Calculated properties

formula & case & functional & remark & ¹⁷O quadrupole coupling C_Q (eQV_zz/h) [MHz] & ηQ \\
\hline
low-density amorphous InGaZnO4 (5.24 g/cm³) & O atom (bonded to 1 In, 1 Ga and 2 Zn; 2.42 Å from the defect) at an O vacancy holding one H (charge -1; as H on metal; the missing O was bonded to 2 Ga and 1 Zn; nearest metals Ga at 1.8 Å, Zn at 2.0 Å, Ga at 2.8 Å, Zn at 3.1 Å and Zn at 3.6 Å) & r2SCAN & such values missed their lab check; a learned potential made the glass; it may ionize in a larger cell; metals trap two of the electrons, and in HSE06 such forms are almost never as stable as charge +1; the sign means little, as η is near 1 & -1.51 & 0.90 \\